First-principles data

When orthorhombic In2 O5 V1 (1 0 0) in Pna21 (top layer 2 O, then InV) is calculated with r²SCAN+U, the height of occupied surface states above the valence-band maximum (VBM) is 0.22 eV and the mean in-plane tensile surface stress is 1.5 N/m.
We ran r²SCAN+U on double perovskite Y2CoMnO6 (1 0 -1) (top layer O, then O and O) and found that its height of occupied surface states above the valence-band maximum (VBM) is 0.11 eV, its depth of empty surface states below the conduction band minimum is 0.67 eV and its mean in-plane tensile surface stress is 1.6 N/m.
We ran r²SCAN+U on orthorhombic Ca2 Mo1 O4 (0 1 0) in Pbca (top layer O, then Ca) and found that its height of occupied surface states above the valence-band maximum (VBM) is 0.21 eV and its mean in-plane tensile surface stress is -0.7 N/m.
We ran r²SCAN+rVV10 on triclinic C18H36La2O18S6 (0 1 -1) in P-1 (top layer H (out of CH2), then H (out of H2S), half a plane of H, HS (out of H2S), O, CH (out of CH2) and CO) and found that its height of occupied surface states above the valence-band maximum (VBM) is 0.11 eV and its mean in-plane tensile surface stress is 0.2 N/m.
We ran r²SCAN on tetragonal Ag1 La1 O1 S1 (1 0 1) in P4/nmm (top layer S, then AgO) and found that its height of occupied surface states above the valence-band maximum (VBM) is 0.52 eV and its mean in-plane tensile surface stress is 0.6 N/m.
When G-type La2Si2O7 (0 0 1) (top layer 2 O, then La and SiO) is calculated with r²SCAN, the height of occupied surface states above the valence-band maximum (VBM) is 0.65 eV, the depth of empty surface states below the conduction band minimum is 0.76 eV and the mean in-plane tensile surface stress is -0.2 N/m.
When the (010) surface of Cd4OS3 in Pmn21 (ending in Cd2S2 over CdO) is calculated with r²SCAN, the height of occupied surface states above the valence-band maximum (VBM) is 0.32 eV and the mean in-plane tensile surface stress is 0.2 N/m.
We ran r²SCAN on orthorhombic Mg1 O6 V2 (1 0 0) in Amm2 (top layer half a plane of VO, then 2 O) and found that its height of occupied surface states above the valence-band maximum (VBM) is 0.19 eV and its mean in-plane tensile surface stress is 0.5 N/m.
We ran r²SCAN on melilite-type Dy2Be2GeO7 (1 0 0) (top layer O, then Dy) (remark: 4f levels left out) and found that its height of occupied surface states above the valence-band maximum (VBM) is 0.30 eV, its depth of empty surface states below the conduction band minimum is 0.26 eV and its mean in-plane tensile surface stress is -1.8 N/m.
We ran r²SCAN on triclinic Cr2 Na2 O7 (1 0 1) in P-1 (top layer O, then NaO2) and found that its height of occupied surface states above the valence-band maximum (VBM) is 0.11 eV and its mean in-plane tensile surface stress is 0.2 N/m.
When trigonal Ba2 H6 Mg1 (01-11) in P-3m1 (top layer 2 H, then H) is calculated with r²SCAN, the height of occupied surface states above the valence-band maximum (VBM) is 0.15 eV and the mean in-plane tensile surface stress is 0.2 N/m.
When rhombohedral Ba1 F6 Ni1 (01-12) in R-3m (top layer F, then 2 F) is calculated with r²SCAN+U, the height of occupied surface states above the valence-band maximum (VBM) is 0.65 eV, the depth of empty surface states below the conduction band minimum is 0.18 eV and the mean in-plane tensile surface stress is 1.0 N/m.
When the (010) surface of In2O3 in Pbcn (ending in O over 2 O) is calculated with r²SCAN, the height of occupied surface states above the valence-band maximum (VBM) is 0.98 eV and the mean in-plane tensile surface stress is 1.6 N/m.
When monoclinic Ba2 Mn1 O7 Si2 (0 1 0) in C2/c (top layer 2 Ba, then 2 O) is calculated with r²SCAN+U, the height of occupied surface states above the valence-band maximum (VBM) is 0.18 eV and the mean in-plane tensile surface stress is -0.1 N/m.
When hexagonal Ba1 Ga4 O7 (10-11) in P63/m (top layer O, then O and Ga) is calculated with r²SCAN, the height of occupied surface states above the valence-band maximum (VBM) is 0.72 eV, the depth of empty surface states below the conduction band minimum is 0.21 eV and the mean in-plane tensile surface stress is 0.6 N/m.
When monoclinic B2 Ba1 Mn1 O5 (1 1 -1) in P21/c (top layer half a plane of Ba, then O) is calculated with r²SCAN+U, the height of occupied surface states above the valence-band maximum (VBM) is 0.25 eV, the depth of empty surface states below the conduction band minimum is 0.48 eV and the mean in-plane tensile surface stress is -0.1 N/m.
We ran r²SCAN+rVV10 on tetragonal Te4 V1 (1 0 1) in P4/mcc (top layer Te, then Te and V) and found that its height of occupied surface states above the valence-band maximum (VBM) is 0.11 eV and its mean in-plane tensile surface stress is 0.3 N/m.
We ran r²SCAN on the (100) surface of ZnSiO3 in Ibam (ending in half a plane of Zn over 2 O) and found that its height of occupied surface states above the valence-band maximum (VBM) is 0.43 eV, its depth of empty surface states below the conduction band minimum is 0.18 eV and its mean in-plane tensile surface stress is 1.4 N/m.
We ran r²SCAN on orthorhombic Ga2 O4 Zn1 (0 0 1) in Imma (top layer half a plane of Ga2O4, then Ga) and found that its height of occupied surface states above the valence-band maximum (VBM) is 0.30 eV and its mean in-plane tensile surface stress is 0.0 N/m.
When the (111) surface of Sr2CoNbO6 in Fm-3m (ending in half a plane of Co over SrO3) is calculated with r²SCAN+U, the height of occupied surface states above the valence-band maximum (VBM) is 0.12 eV, the depth of empty surface states below the conduction band minimum is 0.74 eV and the mean in-plane tensile surface stress is -2.2 N/m.
When the (10-12) surface of MgZnMnF6 in P-31c (ending in 2 F over 2 F and MgZn) is calculated with r²SCAN+U, the height of occupied surface states above the valence-band maximum (VBM) is 0.29 eV and the mean in-plane tensile surface stress is 0.8 N/m.
We ran r²SCAN+rVV10 on the (21-30) surface of hexagonal LaBr3 in P63/m (ending in 2 Br over Br and La) and found that its height of occupied surface states above the valence-band maximum (VBM) is 0.14 eV and its mean in-plane tensile surface stress is 0.6 N/m.
We ran r²SCAN on the (010) surface of CdBeS2 in Pmc21 (ending in S over Be) and found that its height of occupied surface states above the valence-band maximum (VBM) is 0.46 eV and its mean in-plane tensile surface stress is 0.0 N/m.
We ran r²SCAN on trigonal Ag2 Ga1 In1 O4 (10-10) in P-3m1 (top layer AgO2, then InGa) and found that its height of occupied surface states above the valence-band maximum (VBM) is 0.20 eV and its mean in-plane tensile surface stress is 1.8 N/m.
When the (001) surface of orthorhombic-I HfO2 in Pbca (ending in O over O and Hf) is calculated with r²SCAN, the height of occupied surface states above the valence-band maximum (VBM) is 0.68 eV and the mean in-plane tensile surface stress is 0.2 N/m.
When tetragonal Al4 C1 N2 O1 (1 0 2) in I-42m (top layer Al4 C1 N2 O1, then Al4 C1 N2 O1) is calculated with r²SCAN, the height of occupied surface states above the valence-band maximum (VBM) is 1.19 eV and the mean in-plane tensile surface stress is -0.6 N/m.
We ran r²SCAN+rVV10 on orthorhombic Ba2 In1 Se5 Y1 (1 0 0) in Cmc21 (top layer half a plane of Ba2 In1 Se5 Y1, then Ba2 In1 Se5 Y1) and found that its height of occupied surface states above the valence-band maximum (VBM) is 0.27 eV and its mean in-plane tensile surface stress is 0.3 N/m.
We ran r²SCAN on monoclinic Cu3 La4 Mo1 O12 (0 1 1) in P21/m (top layer O, then 2 O and La2MoO) and found that its height of occupied surface states above the valence-band maximum (VBM) is 0.33 eV and its mean in-plane tensile surface stress is 0.7 N/m.
When trigonal Cr1 Cu2 Ga1 O4 (01-11) in P-3m1 (top layer half a plane of O, then half a plane of CuO, half a plane of Ga, half a plane of CuO, half a plane of O and Cr) is calculated with r²SCAN+U, the height of occupied surface states above the valence-band maximum (VBM) is 0.34 eV, the depth of empty surface states below the conduction band minimum is 0.36 eV and the mean in-plane tensile surface stress is 0.8 N/m.
When HP2-SiS2 (1 0 -1) (top layer Si, then 4 S) is calculated with r²SCAN, the height of occupied surface states above the valence-band maximum (VBM) is 1.13 eV and the mean in-plane tensile surface stress is 0.0 N/m.
When orthorhombic Be1 F4 K2 (0 0 1) in Pnma (top layer K, then 2 F) is calculated with r²SCAN, the height of occupied surface states above the valence-band maximum (VBM) is 0.15 eV and the mean in-plane tensile surface stress is 0.1 N/m.
We ran r²SCAN on the (010) surface of Ba(PF6)F in P-1 (ending in F over F and Ba) and found that its height of occupied surface states above the valence-band maximum (VBM) is 0.29 eV and its mean in-plane tensile surface stress is 0.8 N/m.